Computed values

Compound	Symmetry	Functional	Remark	Mixing enthalpy with respect to Pm$\bar{3}$m Pd$_{3}$Sn and Pm$\bar{3}$m La$_{3}$Sn [meV atom⁻¹]
tetragonal La$_{2}$PdSn	P4/mmm	LAK	doubtful: it includes the strain energy of another functional's geometry	-217.8